DFT results

We ran DFT-r2SCAN on Sc3TlB (space group Pm-3m) and found that its elastic constant C$_{11}$ is 179 GPa, its elastic constant C$_{12}$ is 34.0 GPa and its elastic constant C$_{44}$ is 54.4 GPa.
We ran r²SCAN+U on Mn6(PO4)4·H2O (space group Cc) and found that its elastic constant C$_{11}$ is 178 GPa, its elastic constant C$_{12}$ is 70.4 GPa, its elastic constant C$_{13}$ is 70.3 GPa, its elastic constant C$_{22}$ is 164 GPa, its elastic constant C$_{23}$ is 82.5 GPa and its elastic constant C$_{33}$ is 151 GPa.
We ran DFT-r2SCAN on monoclinic potassium hyperoxide (KO$_2$) (space group #14) and found that its elastic constant C$_{44}$ is 8.1 GPa, its elastic constant C$_{55}$ is 26.5 GPa, its elastic constant C$_{66}$ is 7.7 GPa, its elastic constant C$_{15}$ is -7.3 GPa, its elastic constant C$_{25}$ is 3.3 GPa and its elastic constant C$_{35}$ is 1.4 GPa.
When tetragonal NbPtRh$_2$ (space group #123) is calculated with DFT-r2SCAN, the elastic constant C$_{11}$ is 423 GPa, the elastic constant C$_{12}$ is 201 GPa, the elastic constant C$_{13}$ is 205 GPa, the elastic constant C$_{33}$ is 420 GPa, the elastic constant C$_{44}$ is 172 GPa and the elastic constant C$_{66}$ is 167 GPa.
We ran DFT-r2SCAN on orthorhombic FePt$_6$Zn$_5$ (space group #71) and found that its elastic constant C$_{11}$ is 279 GPa, its elastic constant C$_{12}$ is 169 GPa, its elastic constant C$_{13}$ is 157 GPa, its elastic constant C$_{22}$ is 243 GPa, its elastic constant C$_{23}$ is 174 GPa and its elastic constant C$_{33}$ is 282 GPa.
We ran DFT-r2SCAN on Mg2RuSi (space group P63/mmc) and found that its elastic constant C$_{11}$ is 205 GPa, its elastic constant C$_{12}$ is 109 GPa, its elastic constant C$_{13}$ is 61.2 GPa, its elastic constant C$_{33}$ is 98.8 GPa and its elastic constant C$_{44}$ is 64.9 GPa.
We ran DFT-r2SCAN on orthorhombic Ga$_2$IrPd$_2$ (space group #65) (remark: elastically unstable) and found that its elastic constant C$_{44}$ is -69.8 GPa, its elastic constant C$_{55}$ is 69.0 GPa and its elastic constant C$_{66}$ is 69.1 GPa.
When orthorhombic AlCaIr$_2$La (space group #44) is calculated with DFT-r2SCAN, the elastic constant C$_{44}$ is 23.9 GPa, the elastic constant C$_{55}$ is 36.4 GPa and the elastic constant C$_{66}$ is 47.1 GPa.
We ran r²SCAN+rVV10 on tetragonal CuGa$_2$LiTe$_4$ (space group #82) and found that its elastic constant C$_{11}$ is 61.1 GPa, its elastic constant C$_{12}$ is 33.4 GPa, its elastic constant C$_{13}$ is 35.3 GPa, its elastic constant C$_{33}$ is 62.6 GPa, its elastic constant C$_{44}$ is 27.0 GPa and its elastic constant C$_{66}$ is 27.6 GPa.
We ran r²SCAN+U on Ba3Fe2O8 (space group C2/m) and found that its elastic constant C$_{44}$ is 34.5 GPa, its elastic constant C$_{55}$ is 38.1 GPa, its elastic constant C$_{66}$ is 21.0 GPa, its elastic constant C$_{15}$ is 13.2 GPa, its elastic constant C$_{25}$ is -1.3 GPa and its elastic constant C$_{35}$ is 2.4 GPa.
When monoclinic Mo2AlAgO8 (space group C2/c) is calculated with DFT-r2SCAN, the elastic constant C$_{44}$ is 27.1 GPa, the elastic constant C$_{55}$ is 19.2 GPa, the elastic constant C$_{66}$ is 36.0 GPa, the elastic constant C$_{15}$ is 3.2 GPa, the elastic constant C$_{25}$ is 7.6 GPa and the elastic constant C$_{35}$ is 15.0 GPa.
We ran DFT-r2SCAN on NiPt8Al2 (space group C2/m) and found that its elastic constant C$_{46}$ is -1.0 GPa.